Calculated properties

According to AM05, IrLaGe (space group I4_1md) has a density of states within about 0.2 eV of the Fermi level of 0.538 states/eV per atom.

At the DFT (PBE) level, La3TiO6 (space group Pm) shows a density of 6.033 g/cm³, a mean distance to the nearest neighbour of 2.193 Å, a lattice constant a of 6.332 Å, a lattice constant b of 3.888 Å, a lattice constant c of 6.340 Å and a β of the conventional cell of 98.66 °.

According to MACE-MPA-0 (machine-learned potential), MgCdSSe (space group P3m1) has a volume of 27 Å³ per atom.

According to DFT-LDA, Li8GeO6 (space group P6_3cm) (+3% [1-100] uniaxial strain) has a mean electron mass of 0.63 electron masses.

At the r2SCAN meta-GGA level, Li2LuCl5 (space group I4/m) (-2.25% uniaxial strain along [110]) (remark: doubtful) shows a hole mass (harmonic mean over directions) of 1.206 m_e.

At the HSE06@PBE level, AlTlO2 (space group Fd-3m) shows a computed smallest direct gap of 3.754 eV.

At the HSE06 hybrid DFT level, an ultrathin sheet of SnZrS2Se2 (remark: doubtful: the step to a band edge, which was taken from another method's bands, may not hold here) shows an ionization potential of 6.3 eV.

According to GFN1-xTB (tight binding), wurtzite SiGe (space group P6_3mc) has a shear modulus (Hill average) of 37.86 GPa, a Young's modulus (Hill average) of 97.34 GPa, an energy relative to the P-6m2 structure of 9.73 meV/atom, a Poisson's ratio (Hill average) of 0.285 and a Vickers hardness (empirical estimate) of 5.717 GPa.

At the DFT (PBEsol) level, Hg2Cd2S3Se (space group Cm) shows a density of 6.389 g/cm³, a mean distance to the nearest neighbour of 2.552 Å, a lattice constant a of 15.48 Å, a lattice constant b of 4.194 Å, a lattice constant c of 7.262 Å and a β of the conventional cell of 117.9 °.

According to PET-MAD-S 1.6 (machine-learned potential), W2ZnCdO8 (space group P2) (remark: without LO-TO splitting) has a top optical phonon of 876 cm⁻¹.

According to vdW-DF-C09, SnGeS2 (space group P1) has a mean electron mass of 0.21 electron masses.

At the DFT (PBEsol) level, BaSrTi2O6 (space group Amm2) shows an energy of formation of -3.3 eV per atom.

According to MACE-MPA-0+D3(BJ) (machine-learned potential), α-TiNBr (space group Pmmn) (-4.5% [001] uniaxial strain) has an energy relative to the unstrained cell of 5.752 meV/atom and a uniaxial stress, positive in tension of -2.564 GPa.

According to DFT-LDA, HfSSe (space group P3m1) has a computed band gap of 0.3 eV.

At the DFT (PBEsol) level, TiSrO3 (space group Imma) (fixed SrSnO3 cell) shows a mean electron mass of 0.61 electron masses. In experiments on TiSrO3 (phase not stated), the electron mass is 5.1 m_e (7.5e+19 carriers per cm³, 4.2 K, density-of-states, all ellipsoids, n-type hydrogen-reduced, magnetic susceptibility).

According to optB88-vdW, Al2InScN4 (space group I-4) has a mean electron mass of 0.31 electron masses.

At the rev-vdW-DF2 level, PdPtSe4 (space group P2_1/c) (under 2 GPa) shows a lattice constant a of 5.928 Å, a lattice constant b of 5.978 Å, a lattice constant c of 6.832 Å, a density of 8.470 g/cm³, a mean distance to the nearest neighbour of 2.476 Å and a shortest distance from Se to its first shell of neighbours of 2.462 Å.

According to DFT (PBE), YLaO3 (space group P3m1) (under 20 GPa) has a volume of 13 Å³ per atom.

According to DFT (PBEsol), NiZrGeSi (space group Pmn2_1) has a density of 7.004 g/cm³, a mean distance to the nearest neighbour of 2.446 Å, a lattice constant a of 3.897 Å, a lattice constant b of 5.740 Å, a lattice constant c of 5.313 Å and a mean distance from the Zr site to its 12 nearest neighbours of 2.909 Å.

At the GFN1-xTB (tight binding) level, Al4P2AsSb (space group Pmm2) (+1.5% uniaxial strain along [100], other dimensions held) shows an energy relative to the unstrained cell of 1.850 meV/atom and a uniaxial stress, positive in tension of 1.745 GPa.

At the r2SCAN meta-GGA level, Ta3AlC2 (space group P63/mmc) (-2% biaxial strain in the (0001) plane) shows a density of states within about 0.4 eV of the Fermi level of 0.141 states/eV per atom.

According to r2SCAN meta-GGA, AlAg (space group R-3m) (initially CuPt-type) (remark: doubtful) has a mean Fermi velocity of 9.648 10⁵ m/s.

At the CHGNet 0.3.0 (machine-learned potential) level, TiZrO4 (space group I-4m2) shows a lowest optical phonon at the zone centre (negative if imaginary) of -229.8 cm⁻¹.

According to DFT (PBEsol), W2CoMnO8 (space group P2) has a shortest distance from O to its first shell of neighbours of 1.817 Å and a longest distance from O to its first shell of neighbours of 2.122 Å.